Relaxed structures from a DFT study of these cases:
- an O vacancy with 2 N in place of 2 O beside it near the interface of amorphous SiO2 on β-Ga2O3(-201)
- an O vacancy near the interface of amorphous SiO2 on β-Ga2O3(-201)

They can include metastable forms and reference structures, such as a clean host or a free molecule. Learned potentials proposed many of the starting structures, and made any amorphous part.

A periodic cell (Ga60N2O153Si33, charge +2), relaxed in r2SCAN:
248
Lattice="10.5862 0 0 0.3246 10.5813 0 0 0 27.0751" pbc="T T T"
Ga 4.107 6.806 0.303
Ga 7.996 0.584 0.359
Ga 10.271 2.888 0.614
Ga 1.768 4.756 0.679
O 9.777 1.11 0.838
O 3.516 5.154 0.889
O 5.826 7.156 0.907
O 8.058 9.385 0.888
O 8.992 6.549 1.061
O 2.061 0.343 1.223
O 1.415 3.041 1.161
Ga 6.383 8.827 1.273
O 10.776 8.888 1.255
O 6.955 1.627 1.419
O 3.041 7.988 1.369
O 4.119 2.377 1.476
O 6.305 4.476 1.47
O 5.141 10.099 1.494
O 9.09 3.851 1.585
O 0.85 5.96 1.702
Ga 4.568 4.079 2.22
Ga 9.046 8.439 2.245
Ga 0.155 0.077 2.26
Ga 5.32 1.2 2.312
Ga 7.453 3.23 2.288
Ga 6.592 6.105 2.338
Ga 2.479 2.087 2.403
Ga 1.486 7.542 2.41
Ga 3.527 9.598 2.379
Ga 9.709 5.452 2.527
O 7.208 7.989 2.969
O 0.795 1.505 3.332
O 1.716 9.303 3.317
O 9.529 10.041 3.251
O 3.495 0.726 3.441
O 3.002 3.652 3.436
O 5.099 5.666 3.417
O 10.06 7.281 3.412
O 5.791 2.865 3.453
O 7.974 5.316 3.458
O 6.348 0.104 3.645
O 8.52 2.289 3.675
O 4.524 8.543 3.677
O 10.715 4.393 3.77
O 2.315 6.545 3.807
Ga 8.033 0.596 4.125
Ga 10.231 2.68 4.167
Ga 1.858 4.815 4.212
Ga 4.048 6.871 4.248
Ga 6.195 9.032 4.221
Ga 5.598 3.069 5.245
Ga 1.552 9.403 5.191
Ga 3.414 0.921 5.267
Ga 7.795 5.198 5.284
Ga 9.962 7.295 5.261
O 5.079 1.409 5.89
O 7.271 3.55 5.909
O 9.466 5.648 5.936
O 1.033 7.772 5.889
O 3.209 9.837 5.862
O 0.049 0.018 5.976
O 7.885 0.696 6.024
O 8.745 8.473 5.992
O 2.269 2.124 6.077
O 10.092 2.812 6.063
O 4.46 4.246 6.092
O 1.711 4.916 6.101
O 6.604 6.377 6.053
O 3.869 7.021 6.112
O 6.019 9.133 6.065
Ga 0.681 1.547 7.018
Ga 8.311 2.43 7.047
Ga 9.4 10.023 6.98
Ga 6.107 0.328 7.06
Ga 2.902 3.667 7.075
Ga 10.529 4.526 7.087
Ga 5.071 5.77 7.091
Ga 2.114 6.657 7.073
Ga 7.219 7.896 7.067
Ga 4.246 8.778 7.089
O 7.624 9.65 8.032
O 9.498 1.204 8.06
O 1.124 3.311 8.137
O 0.586 6.047 8.145
O 5.466 7.527 8.111
O 2.712 8.183 8.136
O 4.863 10.33 8.116
O 6.795 1.818 8.179
O 8.967 3.912 8.21
O 3.328 5.424 8.154
O 1.654 0.484 8.272
O 8.246 6.798 8.328
O 10.392 8.957 8.256
O 3.916 2.638 8.361
O 6.075 4.717 8.398
Ga 9.966 7.252 8.742
Ga 3.335 0.965 8.805
Ga 1.511 9.382 8.797
Ga 5.616 3.01 8.924
Ga 7.78 5.117 8.89
Ga 9.325 1.398 9.892
Ga 5.351 7.64 9.948
Ga 7.46 9.821 9.858
Ga 0.962 3.443 9.987
Ga 3.227 5.519 9.99
O 7.062 8.104 10.39
O 9.14 10.294 10.401
O 3.062 1.148 10.646
O 0.395 1.807 10.566
O 2.636 3.898 10.627
O 9.906 7.292 10.625
O 4.903 5.987 10.656
O 1.369 9.427 10.656
O 5.931 0.25 10.787
O 5.605 3.118 10.809
O 7.604 5.232 10.842
O 2.138 6.747 10.845
O 4.267 8.819 10.802
O 10.356 4.596 10.901
O 8.279 2.328 11.217
Ga 8.156 7.064 11.467
Ga 10.283 9.227 11.523
Ga 4.516 10.553 11.613
Ga 0.549 6.173 11.656
Ga 5.81 4.737 11.758
Ga 2.677 8.367 11.771
Ga 1.45 0.736 11.873
Ga 8.8 4.087 11.935
Ga 6.407 1.683 11.972
Ga 3.515 2.81 11.985
O 8.791 8.609 12.429
O 10.388 0.184 12.615
O 2.985 10.023 12.646
O 4.668 1.505 12.689
O 4.227 4.416 12.823
O 6.485 7.049 12.754
O 0.739 7.888 12.815
O 1.917 2.313 12.914
O 8.951 5.947 12.928
Ga 9.056 1.357 12.983
O 1.374 5.127 13.014
O 6.921 3.888 13.183
O 3.603 7.282 13.184
O 9.649 3.077 13.323
N 7.354 0.763 13.397
Ga 7.695 9.556 13.473
Ga 3.036 5.584 13.581
Ga 0.792 3.498 13.754
N 7.028 7.771 14.044
Ga 5.129 7.498 14.102
Si 8.387 6.573 14.349
Si 0.471 7.992 14.441
Si 6.927 3.961 14.855
O 9.541 7.538 14.949
O 0.857 9.466 14.931
O 1.409 6.87 15.095
O 7.755 5.356 15.197
O 0.625 4.182 15.441
O 7.608 2.663 15.528
O 5.431 4.126 15.49
O 9.266 0.5 15.586
O 3.015 5.191 15.565
O 4.677 7.141 15.754
Si 1.366 5.497 15.96
Si 0.481 10.524 16.107
O 1.164 1.207 16.312
Si 8.094 1.36 16.372
O 3.199 2.893 16.431
Si 4.105 4.219 16.409
O 6.859 0.436 16.884
O 3.852 9.448 16.906
Si 4.798 8.123 17.004
O 6.361 8.585 17.104
Si 2.104 2.095 17.327
O 0.865 5.9 17.408
O 0.48 9.618 17.428
O 8.919 1.814 17.674
O 4.368 4.771 17.9
Si 6.751 9.89 18.004
O 3.055 1.187 18.239
O 8.098 4.203 18.214
O 1.267 3.036 18.342
O 4.245 7.342 18.305
Si 3.781 10.233 18.353
O 6.444 6.158 18.807
Si 10.734 6.313 18.816
O 9.114 6.484 18.78
O 5.358 10.203 18.828
Si 8.456 2.775 18.876
Si 4.843 5.976 18.922
Si 0.959 9.283 18.947
O 7.985 9.562 18.995
Si 7.871 5.507 19.153
O 2.531 9.591 19.174
O 0.769 7.716 19.259
O 7.087 2.208 19.538
Si 0.619 3.501 19.775
O 0.528 5.117 19.814
O 10.5 10.153 19.836
O 9.713 2.871 19.882
Si 8.964 9.813 20.281
O 4.308 5.827 20.422
O 7.815 5.01 20.683
Si 6.902 1.587 21.041
O 8.01 0.432 21.131
O 1.452 3.076 21.065
O 5.405 1.008 21.215
O 9.1 8.552 21.287
O 3.279 10.351 21.732
Si 4.373 5.578 22.044
O 7.326 2.742 22.078
Si 7.269 4.358 22.075
Si 4.126 0.849 22.194
O 5.706 4.699 22.288
O 3.502 2.309 22.382
Si 2.299 3.361 22.418
O 2.994 4.819 22.437
O 0.88 8.822 22.522
Si 9.823 8.659 22.749
Si 2.151 9.813 22.833
O 4.515 6.902 22.967
O 8.266 4.919 23.201
O 1.165 0.6 23.358
O 9.248 9.998 23.477
O 4.68 0.404 23.641
O 9.343 7.341 23.558
O 1.347 3.138 23.735
O 3.074 9.209 24.011
Si 8.278 6.24 24.133
O 6.751 6.698 24.246
Si 0.838 1.754 24.413
Si 5.221 7.165 24.439
O 9.843 1.609 24.735
Si 4.406 9.902 24.663
Si 8.951 0.226 24.873
O 5.467 8.727 24.851
O 8.717 5.825 25.616
O 4.29 6.55 25.594
O 7.627 0.674 25.654
O 1.557 1.49 25.863
O 9.919 9.693 25.89
O 3.713 0.027 26.077
O 0.263 7.227 26.309
O 1.806 9.406 26.318
Si 2.22 0.225 26.653
O 10.717 4.63 26.705
Si 0.38 8.787 26.672
Si 9.803 6.048 26.759

A periodic cell (Ga60N2O153Si33, charge +2), relaxed in r2SCAN:
248
Lattice="10.5862 0 0 0.3246 10.5813 0 0 0 27.0751" pbc="T T T"
Ga 4.106 6.85 0.305
Ga 8.002 0.614 0.354
Ga 10.278 2.908 0.625
Ga 1.763 4.789 0.687
O 9.785 1.13 0.847
O 3.515 5.19 0.888
O 5.83 7.195 0.915
O 8.061 9.423 0.913
O 1.434 3.057 1.141
O 8.971 6.545 1.058
O 2.081 0.352 1.227
Ga 6.385 8.864 1.298
O 10.768 8.899 1.277
O 6.956 1.662 1.416
O 3.051 8.018 1.399
O 4.13 2.416 1.504
O 6.303 4.506 1.487
O 5.15 10.14 1.527
O 9.092 3.867 1.596
O 0.852 5.987 1.724
Ga 4.553 4.141 2.242
Ga 0.156 0.104 2.274
Ga 5.34 1.228 2.342
Ga 7.464 3.252 2.304
Ga 6.604 6.15 2.344
Ga 9.042 8.488 2.281
Ga 2.466 2.115 2.415
Ga 1.482 7.579 2.424
Ga 3.529 9.636 2.401
Ga 9.704 5.483 2.535
O 7.205 8.03 2.99
O 0.792 1.543 3.335
O 1.717 9.347 3.337
O 9.538 10.078 3.285
O 2.99 3.696 3.43
O 5.094 5.714 3.408
O 10.044 7.313 3.43
O 3.502 0.781 3.458
O 5.783 2.912 3.456
O 7.965 5.34 3.46
O 6.365 0.145 3.669
O 8.521 2.312 3.691
O 4.532 8.591 3.699
O 10.708 4.417 3.771
O 2.315 6.583 3.816
Ga 8.046 0.626 4.181
Ga 10.228 2.71 4.199
Ga 1.841 4.86 4.22
Ga 4.045 6.918 4.257
Ga 6.2 9.077 4.257
Ga 1.552 9.467 5.219
Ga 3.423 0.985 5.291
Ga 5.604 3.124 5.26
Ga 7.788 5.26 5.296
Ga 9.953 7.358 5.288
O 5.092 1.465 5.905
O 7.279 3.6 5.901
O 9.463 5.702 5.935
O 1.033 7.828 5.893
O 3.214 9.903 5.879
O 0.055 0.077 6.02
O 6.604 6.471 6.02
O 8.751 8.55 6.025
O 7.893 0.749 6.074
O 2.262 2.184 6.082
O 10.087 2.847 6.086
O 4.454 4.313 6.073
O 1.68 4.969 6.102
O 3.862 7.092 6.113
O 6.032 9.218 6.095
Ga 9.412 10.077 7.046
Ga 6.116 0.396 7.114
Ga 0.693 1.604 7.06
Ga 8.313 2.494 7.08
Ga 2.889 3.74 7.07
Ga 10.516 4.589 7.111
Ga 5.068 5.854 7.07
Ga 2.096 6.725 7.089
Ga 7.224 7.966 7.098
Ga 4.25 8.854 7.111
O 9.492 1.25 8.116
O 3.292 5.473 8.113
O 5.475 7.612 8.095
O 7.624 9.719 8.113
O 4.871 10.41 8.15
O 6.781 1.913 8.203
O 1.104 3.354 8.154
O 8.967 3.976 8.2
O 0.566 6.116 8.17
O 2.72 8.247 8.153
O 1.666 0.545 8.333
O 3.901 2.708 8.344
O 6.112 4.815 8.316
O 8.257 6.875 8.339
O 10.425 9.005 8.299
Ga 9.96 7.32 8.838
Ga 3.349 1.04 8.859
Ga 5.59 3.15 8.862
Ga 7.801 5.191 8.909
Ga 1.536 9.434 8.877
Ga 5.322 7.708 9.934
Ga 9.368 1.336 9.953
Ga 0.942 3.475 10.011
Ga 3.139 5.583 9.952
Ga 7.478 9.828 9.966
O 4.828 6.036 10.476
O 7.026 8.123 10.464
O 9.189 10.248 10.452
O 0.397 1.837 10.626
O 2.617 3.946 10.612
O 3.144 1.236 10.704
O 5.583 3.324 10.739
O 9.855 7.359 10.721
O 1.386 9.493 10.74
O 7.672 5.216 10.802
O 2.098 6.838 10.815
O 4.295 8.952 10.767
O 10.36 4.623 10.935
O 6.071 0.328 10.989
O 8.269 2.212 11.379
Ga 8.036 7.076 11.625
Ga 10.28 9.191 11.636
Ga 4.274 0.063 11.695
Ga 0.554 6.203 11.689
Ga 6.378 2.027 11.841
Ga 5.739 4.976 11.761
Ga 2.774 8.41 11.8
Ga 1.479 0.741 11.914
Ga 3.506 2.923 12.028
Ga 8.79 4.172 12.011
O 8.681 8.703 12.534
O 6.4 6.495 12.623
O 10.393 0.202 12.675
O 4.786 1.65 12.729
O 3.056 10.093 12.68
O 4.202 4.514 12.832
O 0.756 7.873 12.845
O 1.948 2.335 12.935
Ga 9.107 1.425 13.043
O 1.459 5.168 13.009
O 8.99 5.966 12.968
O 6.949 3.704 13.146
O 3.748 7.361 13.118
O 9.701 3.138 13.334
Ga 0.851 3.566 13.75
Ga 3.083 5.745 13.694
Ga 5.463 7.392 13.933
Ga 8.012 9.434 14.06
N 7.841 0.651 14.239
Si 8.41 6.552 14.435
Si 0.599 7.878 14.479
N 7.227 7.874 14.546
Si 6.924 3.885 14.827
O 1.019 9.349 14.942
O 9.725 7.355 15.015
O 1.621 6.776 15.07
O 7.762 5.262 15.158
O 5.42 4.035 15.431
O 0.653 4.167 15.458
O 4.712 7.072 15.53
O 7.569 2.635 15.576
O 3.067 5.065 15.679
O 9.324 0.037 15.873
Si 1.449 5.43 16.013
Si 8.015 1.12 16.111
Si 0.63 10.282 16.211
O 1.195 1.042 16.384
O 3.272 2.692 16.433
Si 4.154 4.04 16.427
O 6.791 0.22 16.762
Si 4.807 7.937 16.864
O 3.896 9.298 16.895
O 6.37 8.362 17.125
Si 2.179 1.924 17.359
O 0.902 5.917 17.413
O 8.782 1.686 17.471
O 0.757 9.284 17.454
O 4.473 4.518 17.935
Si 6.786 9.715 17.944
O 4.212 7.083 18.104
O 8.111 4.12 18.156
O 3.072 0.981 18.29
O 1.365 2.92 18.335
Si 3.852 10.032 18.367
Si 8.41 2.629 18.705
O 9.124 6.411 18.746
O 6.461 6.058 18.809
Si 10.735 6.206 18.834
O 5.427 10.023 18.826
Si 4.867 5.822 18.865
O 8.064 9.46 18.91
Si 1.092 9.065 19.027
Si 7.896 5.406 19.116
O 2.67 9.344 19.256
O 0.81 7.535 19.431
O 7.056 2.115 19.456
O 9.699 2.651 19.694
Si 0.58 3.331 19.713
O 0.455 4.94 19.757
O 10.589 10.021 19.77
Si 9.029 9.736 20.201
O 4.303 5.784 20.366
O 7.878 4.918 20.651
O 8.093 0.387 21.02
Si 6.936 1.501 20.966
O 1.339 2.955 21.068
O 5.47 0.86 21.228
O 9.116 8.514 21.263
O 3.303 10.255 21.733
O 7.337 2.663 22.012
Si 7.284 4.28 22.024
Si 4.373 5.504 21.98
Si 4.14 0.783 22.151
O 3.517 2.254 22.185
O 5.718 4.638 22.212
Si 2.294 3.278 22.335
O 2.986 4.738 22.343
O 0.874 8.767 22.529
Si 9.81 8.62 22.736
Si 2.156 9.748 22.827
O 4.49 6.809 22.94
O 8.248 4.852 23.182
O 1.177 0.546 23.327
O 9.301 7.303 23.537
O 9.248 9.964 23.478
O 4.59 0.453 23.669
O 1.429 3.067 23.715
O 3.059 9.158 24.029
Si 8.254 6.18 24.107
O 6.721 6.609 24.242
Si 0.885 1.699 24.392
Si 5.207 7.135 24.39
Si 4.401 9.867 24.642
O 9.889 1.578 24.726
O 5.502 8.713 24.703
Si 8.966 0.215 24.862
O 7.65 0.695 25.646
O 8.707 5.79 25.598
O 4.274 6.614 25.596
O 1.62 1.432 25.835
O 9.914 9.694 25.906
O 4.067 10.491 26.108
O 0.233 7.226 26.32
O 1.801 9.371 26.348
Si 2.247 0.177 26.658
O 10.711 4.642 26.721
Si 0.363 8.782 26.689
Si 9.772 6.045 26.753

A periodic cell (Ga60N2O153Si33, charge +3, net moment 1 μB), relaxed in r2SCAN:
248
Lattice="10.5862 0 0 0.3246 10.5813 0 0 0 27.0751" pbc="T T T"
Ga 4.105 6.814 0.283
Ga 8 0.581 0.361
Ga 10.284 2.883 0.584
Ga 1.764 4.77 0.678
O 9.775 1.112 0.857
O 3.523 5.152 0.893
O 5.824 7.156 0.899
O 8.058 9.39 0.908
O 1.442 3.033 1.134
O 8.972 6.535 1.065
O 2.075 0.369 1.22
Ga 6.381 8.824 1.261
O 10.771 8.883 1.265
O 6.932 1.627 1.412
O 3.042 7.989 1.363
O 4.156 2.395 1.537
O 6.293 4.479 1.487
O 5.152 10.114 1.5
O 9.098 3.842 1.559
O 0.845 5.97 1.693
Ga 0.134 0.06 2.266
Ga 7.466 3.229 2.255
Ga 4.566 4.214 2.289
Ga 6.634 6.123 2.326
Ga 9.045 8.43 2.256
Ga 5.396 1.122 2.409
Ga 1.48 7.549 2.412
Ga 3.525 9.596 2.36
Ga 2.376 2.074 2.451
Ga 9.712 5.446 2.527
O 7.212 7.975 2.967
O 0.76 1.497 3.345
O 1.731 9.316 3.315
O 9.535 10.025 3.272
O 3.518 0.784 3.414
O 5.699 2.841 3.426
O 2.999 3.656 3.382
O 7.976 5.284 3.447
O 5.118 5.711 3.423
O 10.061 7.273 3.414
O 6.391 0.068 3.675
O 8.494 2.273 3.657
O 0.146 4.362 3.731
O 4.537 8.563 3.664
O 2.334 6.526 3.775
Ga 8.069 0.577 4.182
Ga 10.194 2.683 4.193
Ga 1.852 4.816 4.22
Ga 6.216 8.994 4.249
Ga 4.041 6.905 4.26
Ga 1.55 9.413 5.208
Ga 3.415 0.93 5.275
Ga 5.584 3.066 5.259
Ga 7.788 5.195 5.285
Ga 9.954 7.305 5.273
O 3.225 9.841 5.837
O 5.092 1.393 5.862
O 7.27 3.526 5.865
O 9.471 5.639 5.896
O 1.041 7.767 5.863
O 0.047 0.023 5.986
O 2.254 2.131 6.047
O 4.433 4.263 6.045
O 6.598 6.394 6.015
O 8.745 8.493 5.996
O 7.894 0.695 6.056
O 10.08 2.794 6.067
O 1.691 4.914 6.087
O 3.856 7.041 6.107
O 6.03 9.143 6.075
Ga 0.682 1.545 7.046
Ga 9.416 10.025 7.027
Ga 6.11 0.335 7.081
Ga 8.304 2.428 7.084
Ga 2.887 3.675 7.069
Ga 10.514 4.53 7.091
Ga 5.058 5.785 7.073
Ga 2.098 6.673 7.087
Ga 7.222 7.893 7.073
Ga 4.239 8.794 7.107
O 9.494 1.188 8.105
O 1.122 3.291 8.125
O 8.96 3.932 8.149
O 3.303 5.426 8.122
O 0.568 6.054 8.133
O 5.463 7.538 8.082
O 2.696 8.206 8.135
O 7.628 9.652 8.064
O 4.882 10.344 8.121
O 6.761 1.832 8.174
O 1.671 0.471 8.284
O 3.915 2.631 8.314
O 6.088 4.722 8.319
O 8.262 6.804 8.307
O 10.41 8.948 8.276
Ga 3.347 0.965 8.827
Ga 9.969 7.255 8.793
Ga 5.594 3.053 8.91
Ga 7.781 5.119 8.872
Ga 1.508 9.388 8.886
Ga 5.305 7.655 9.921
Ga 7.507 9.726 9.89
Ga 9.335 1.333 9.967
Ga 1.017 3.377 9.986
Ga 3.182 5.532 9.971
O 7.03 8.024 10.4
O 4.876 5.981 10.539
O 9.164 10.219 10.472
O 0.428 1.75 10.581
O 2.677 3.883 10.595
O 3.146 1.159 10.658
O 9.881 7.291 10.677
O 4.237 8.917 10.672
O 1.32 9.432 10.741
O 5.559 3.182 10.783
O 7.671 5.168 10.767
O 2.09 6.781 10.794
O 10.45 4.545 10.891
O 8.204 2.402 11.008
O 6.123 0.043 11.134
Ga 8.159 6.975 11.472
Ga 4.225 0.001 11.688
Ga 5.811 4.841 11.748
Ga 0.566 6.144 11.7
Ga 2.726 8.383 11.714
Ga 10.187 9.173 11.707
Ga 8.896 3.959 11.841
Ga 1.449 0.712 11.895
Ga 6.507 1.924 11.985
Ga 3.574 2.859 11.992
O 8.514 8.575 12.546
O 6.565 6.527 12.598
O 10.411 0.136 12.722
O 4.769 1.563 12.689
O 3.011 10.033 12.659
O 4.274 4.466 12.829
O 1.974 2.309 12.889
O 9.113 5.742 12.865
O 0.6 7.856 12.858
O 1.533 5.169 13.013
O 3.758 7.368 13.002
Ga 7.031 9.64 12.954
O 6.911 3.698 13.145
N 7.484 0.772 13.242
O 9.744 2.983 13.316
Ga 9.26 1.218 13.591
Ga 3.202 5.747 13.622
Ga 0.891 3.55 13.705
N 6.838 6.85 13.904
Ga 5.222 8.179 13.905
Si 8.492 6.215 14.312
Si 0.396 7.889 14.487
Si 6.934 3.77 14.811
O 9.506 7.296 14.961
O 0.761 9.365 15.005
O 1.467 6.852 15.08
O 8.007 4.954 15.198
O 7.494 2.363 15.402
O 0.734 4.171 15.42
O 4.561 7.524 15.443
O 9.335 0.574 15.541
O 5.493 4.053 15.508
O 3.128 5.234 15.623
Si 1.458 5.486 15.965
Si 0.533 10.48 16.149
O 1.23 1.141 16.328
Si 8.074 1.264 16.438
O 3.22 2.866 16.423
Si 4.161 4.17 16.422
Si 4.698 8.169 16.879
O 6.911 0.295 16.958
O 3.788 9.521 16.967
O 6.277 8.529 17.131
Si 2.139 2.078 17.347
O 0.904 5.897 17.395
O 0.397 9.658 17.5
O 8.919 1.83 17.658
O 4.454 4.665 17.928
O 4.157 7.216 18.074
Si 6.713 9.771 18.074
O 8.032 4.183 18.201
O 3.076 1.215 18.32
O 1.255 3.021 18.318
Si 3.762 10.245 18.43
O 9.121 6.448 18.727
O 6.436 6.204 18.799
Si 10.742 6.296 18.79
Si 8.438 2.777 18.878
Si 4.835 5.976 18.856
O 5.337 10.148 18.901
Si 0.916 9.283 19.006
Si 7.851 5.514 19.121
O 7.941 9.441 19.067
O 2.484 9.614 19.225
O 0.747 7.707 19.26
O 7.092 2.155 19.526
Si 0.619 3.492 19.757
O 0.538 5.106 19.797
O 9.706 2.877 19.865
O 10.445 10.125 19.905
Si 8.911 9.759 20.341
O 4.285 5.916 20.368
O 7.821 5.015 20.653
Si 6.873 1.577 21.041
O 1.45 3.054 21.047
O 7.936 0.383 21.17
O 5.361 1.042 21.21
O 9.07 8.505 21.348
O 3.257 10.363 21.751
Si 7.251 4.37 22.036
Si 4.354 5.611 21.983
O 7.308 2.753 22.05
Si 4.104 0.862 22.209
O 5.685 4.724 22.213
O 3.478 2.314 22.435
Si 2.283 3.375 22.401
O 2.98 4.833 22.375
O 0.868 8.81 22.553
Si 9.814 8.638 22.793
Si 2.127 9.821 22.845
O 4.498 6.908 22.954
O 8.231 4.929 23.181
O 1.126 0.604 23.361
O 9.246 9.993 23.502
O 4.686 0.394 23.642
O 9.335 7.334 23.625
O 1.32 3.16 23.72
O 3.051 9.229 24.031
Si 8.251 6.224 24.144
O 6.727 6.691 24.27
Si 0.814 1.775 24.399
Si 5.194 7.157 24.429
O 9.822 1.633 24.748
Si 4.396 9.906 24.667
Si 8.938 0.242 24.881
O 5.434 8.715 24.877
O 8.691 5.776 25.625
O 4.258 6.532 25.583
O 7.611 0.685 25.665
O 1.534 1.499 25.857
O 9.908 9.725 25.922
O 3.699 0.047 26.081
O 0.223 7.233 26.31
O 1.793 9.403 26.337
Si 2.198 0.231 26.64
O 10.725 4.631 26.703
Si 0.36 8.79 26.675
Si 9.78 6.037 26.754
